First-principles data

CsVCl6 [C2/m] by PET-OMat-S (machine-learned potential) => bulk modulus B0 6 GPa
AlZnPd3Ca [P2/m, no. 10] by GGA-PBEsol => bulk modulus B0 113 GPa
Hf3MgC4 [Pm-3m, no. 221] by HSE => bulk modulus B0 207 GPa
HfTi2Fe3Al6 [Imm2] by GGA-PBEsol => bulk modulus B0 155 GPa
In4PAs2Sb [R3m, no. 160] by PET-OMAD-S (machine-learned potential) => bulk modulus B0 52 GPa
TaZrSe2Te2 [P3m1, no. 156] by rVV10 => bulk modulus B0 35 GPa
Pd3TiSi8 [Pm-3m, no. 221] by SevenNet-0 (machine-learned potential) => bulk modulus B0 99 GPa
SnBaSeTe [Pmm2, no. 25] by SevenNet-0 (machine-learned potential) => bulk modulus B0 25 GPa
AlInSbBi [Pmm2, no. 25] by DFT-LDA => bulk modulus B0 46 GPa
Pt2Ru4WTa [I4/mmm, no. 139] by optPBE-vdW => bulk modulus B0 288 GPa
RuPtAl2 [P4/mmm] by optB88-vdW => bulk modulus B0 202 GPa
GaRu4Sr2GeAs2 [Amm2, no. 38] by GGA-PBEsol (remark: doubtful: it relaxed to a cell whose proportions differ from the given one's by over 8%) => bulk modulus B0 93 GPa
TlKRb2Cl4 [P2/m, no. 10] by PET-OMat-S (machine-learned potential) => bulk modulus B0 15 GPa
KBiIn2I5Cl [P1] by PET-MAD-S 1.6 (machine-learned potential) => bulk modulus B0 10 GPa
NbZrTi2N4 [Pmm2] by GGA-PBEsol => bulk modulus B0 293 GPa
RhCa2Si [Amm2, no. 38] by PET-OMAD-S (machine-learned potential) => bulk modulus B0 50 GPa
PbPt2Ti2Si [P-4m2, no. 115] by GGA-PBEsol => bulk modulus B0 157 GPa
PdYP [P63/mmc, no. 194] by PET-OMat-S (machine-learned potential) => bulk modulus B0 113 GPa
PtCa2LaBa [P4/mmm, no. 123] by GGA-PBEsol => bulk modulus B0 33 GPa
Sr4SbPBr2 [I-4m2, no. 119] by DFT-LDA => bulk modulus B0 34 GPa
ZnMgGe2O6 [R3, no. 146] by GGA-PBEsol => bulk modulus B0 179 GPa
AuMgRbTe2 [Cmme, no. 67] by GGA-PBEsol => bulk modulus B0 18 GPa
Cu4IrTi [F-43m, no. 216] by PET-MAD-S 1.6 (machine-learned potential) => bulk modulus B0 184 GPa
Ru4SrBaGe2AsP [Amm2, no. 38] by GGA-PBEsol => bulk modulus B0 83 GPa